Simulation summary

[rev-vdW-DF2] α-cristobalite SiO2(101) surface with 4.9 single silanol groups per nm², band of the bend of OH bonded to Si (mixed with the Si-O stretch of OH bonded to Si; the lower in wavenumber of 2 such; one mode per cell) at the reacting site before the step O-HfCl3* + iPrOH → O-HfCl2(OiPr)* + HCl (earlier: HfCl4 binds at O-H and loses Cl as HCl), 1.6 nm² cell (remark: not checked against measurements): infrared intensity per cell for polarization perpendicular to the surface = 88 km/mol